Computed values

Vacancy-mediated calcium diffusion in hexagonal Si₂Ta (P6₂22) (Si-site substitutional–vacancy pair, vacancy also on the Si site) was studied in PBEsol on r2SCAN geometries (remark: not checked against measurements; activation energies built on it missed their lab check), where its migration barrier (along [001]) equals 2.08 eV, its upper bound on the migration barrier (in all three dimensions) equals 2.31 eV and its top of the highest hop in which the guest moves (above the lowest guest-vacancy pair) equals 1.89 eV.
gallium interstitial in amorphous Ta₅₀N₃₂O₁₈ (relaxed from the largest voids, site-averaged) was studied in DFT (r2SCAN) (remark: a learned potential made the glass), where its Bader charge of Ga (at rest) equals 0.58 e, its Bader volume of Ga (at rest) equals 15.7 Å³, its magnetic moment of Ga (at rest) equals 0 μB and its distance from Ga to its nearest atom (at rest) equals 2.10 Å.
Within hybrid DFT (HSE06), O vacancy with 2 added H atoms near the amorphous HfO₂/amorphous SiO₂ interface (1.5 angstroms inside the SiO₂ (amorphous) from interface 1) (remark: one site in one model; this method missed its lab check) is found to have an isotropic Hf-177 hyperfine coupling of the atom with the most spin (charge state +1) of 250.8 MHz.
Within r2SCAN+rVV10//rev-vdW-DF2, CN adsorbed on Ni-terminated δ-Ni2Si(100) (axes b < a < c) precovered with 7.6 Si per nm² (1.05 nm² cell) (remark: the same calculation in rev-vdW-DF2 missed its lab check on clean surfaces) is found to have a formation energy (against CH4(g), NH3(g) and H2(g)) of 2.89 eV and a change in adsorption energy from the clean surface (positive if weaker) of 0.77 eV.
A N_O-Nb_Sn pair in cassiterite (O₂Sn) (energetically preferred configuration in each charge state) was studied in DD-r2SCAN (remark: not checked against measurements), where its relaxation volume (charge 0) equals 0.5 Å³, its slope of the formation energy with tensile biaxial strain in the (001) plane (charge 0) equals -23 meV/% and its slope of the formation energy with tensile strain under uniaxial stress along [100] (charge 0) equals -5 meV/%.
An O atom (of a hydroxyl; neighbours Zn at 2.04 Å (which has 4 O), In at 2.25 Å (6 O), In at 2.37 Å (6 O); H at 0.969 Å; 0.97 Å from the defect) at interstitial H (charge +1; as a hydroxyl; nearest metals Zn at 2.3 Å, Zn at 2.3 Å, In at 2.5 Å, In at 2.6 Å and In at 2.7 Å) in In-Zn-O in the amorphous phase (In:Zn at. ratio 5:1) (broadened by 1 eV, energy scale aligned to the experimental peak of ZnO) was studied in LAK with a full core hole on r2SCAN geometries (remark: such values missed their lab check; a learned potential made the glass), where its onset of the O K-edge absorption (where the cross-section reaches 0.25 Mb) equals 533.47 eV, its centroid of the O K-edge absorption (over 528 to 548 eV) equals 539.06 eV, its peak energy of the O K-edge absorption (1st of 2 peaks) equals 535.7 eV and its peak energy of the O K-edge absorption (2nd of 2 peaks) equals 539.5 eV.
the HfSSe/GaSe (top/bottom) heterobilayer, AbbA BcA, HfSSe layer sequence Se-Hf-S from below (bottom-up stacking notation, uppercase anions, strained into a commensurate 1×1 cell) was studied in optB86b-vdW (remark: not checked against measurements; sensitive to the choice of valence shells), where its interlayer spacing between the facing atomic planes equals 3.137 Å.
Within r2SCAN+rVV10, a 5-layer stack of InSe in AbbA CaaC BccB CaaC AbbA stacking (atomic planes listed from the bottom, A/B/C for anions and a/b/c for cations) is found to have a spacing between the facing atomic planes of layers 1 and 2 (from the bottom) of 3.124 Å, a spacing between the facing atomic planes of layers 2 and 3 (from the bottom) of 3.115 Å, a spacing between the facing atomic planes of layers 3 and 4 (from the bottom) of 3.115 Å and a spacing between the facing atomic planes of layers 4 and 5 (from the bottom) of 3.124 Å.
An In_Hf-Cuᵢ pair in m-HfO₂ (in the q = +2 charge state) was studied in DFT (r2SCAN), where its Bader charge of O (one atom 3.1 Å from the defect's centre) equals -1.33 e, its Bader charge of Hf (one atom 3.1 Å from the defect's centre) equals 2.66 e, its Bader charge of O (one atom 3.3 Å from the defect's centre) equals -1.34 e, its Bader charge of Hf (one atom 3.4 Å from the defect's centre) equals 2.66 e, its Bader charge of O (one atom 3.6 Å from the defect's centre) equals -1.36 e and its Bader charge of Hf (one atom 3.9 Å from the defect's centre) equals 2.61 e.
the dissociation of adsorbed C₂H₅ to adsorbed CH₃ and CH₂ on Si-terminated HfSi(210) (lattice constants b < c < a) was studied in r2SCAN+rVV10//rev-vdW-DF2 (remark: not checked against measurements), where its reaction energy (each species adsorbed separately) equals -0.15 eV.
The point defect Bi_P in zinc-blende InP (F4̄3m) (charge state q = 0) was studied in PBEsol (partly with r2SCAN force constants) + T-matrix (remark: not checked against measurements), where its lowest resonant phonon-scattering frequency (sharp or broad, from the scattering phase shifts) equals 1.1 THz.
Within DFT (r2SCAN), cubic Al₃Sc (Pm3̄m) (L1_2 structure, under hydrostatic tension) (remark: past the first instability in r2SCAN) is found to have a volume change (at 12% mean linear strain) of 40.5 %, a volume change (at 14% mean linear strain) of 48.2 %, a volume change (at 16% mean linear strain) of 56.1 %, a volume change (at 18% mean linear strain) of 64.3 % and a volume change (at 20% mean linear strain) of 72.8 %.
Within r2SCAN+rVV10, polar orthorhombic (Pca21) ZrO2 with Zn on 6.25% of the cation sites and W on 6.25% of the cation sites (stress-free, one quasi-random Zr28Zn2W2O64 cell) is found to have a mean static permittivity (at fixed strain) of 26.7, a static permittivity along the long axis a (at fixed strain) of 22.1, a static permittivity along b (at fixed strain) of 28.6 and a static permittivity along the polar axis c (at fixed strain) of 29.3.
Within harmonic transition-state theory on optB88-vdW//rev-vdW-DF2, the reaction Ni(CH2CHCH2)(Cp)* → Ni(cyclo[CCHCHCHCH])(CH2CHCH2)* + H* on Al/Ni-terminated NiAl(110) precovered with 3.0 (Cp) per nm² (1.64 nm² surface supercell) (remark: the same calculation in rev-vdW-DF2 missed its lab check on clean surfaces' barriers; may be too fast, as any rise to the separated fragments isn't counted) is found to have a log10 of the forward rate constant in s⁻¹ (200 °C) of -5.2, a log10 of the forward rate constant in s⁻¹ (300 °C) of -2.2, a log10 of the forward rate constant in s⁻¹ (400 °C) of 0.0 and a log10 of the reaction probability per collision from the gas (300 °C, if the layer doesn't block it) of -13.6.
Within CCSD(T)//ωB97X-D3(BJ), the gas-phase dissociative ionization e⁻ + SeH(NHtBu) → SeH⁺ + NHtBu + 2 e⁻ (remark: not checked against measurements) is found to have a thermochemical threshold energy at 0 K of 12.00 eV.
H abstraction from BH₃* forming BH₂* and H* on Ru(101̄5) functionalized with 1.8 acac per nm² (1.69 nm² cell, acac: acetylacetonate) was studied in optB88-vdW//rev-vdW-DF2 (remark: the same calculation in rev-vdW-DF2 missed its lab check on clean surfaces' barriers; the barrier may be too high, as the path starts above the reactants' lowest state; the clean surface's cell may differ in width), where its energy of the transition state less that on the clean surface, both relative to the gas equals 0.30 eV.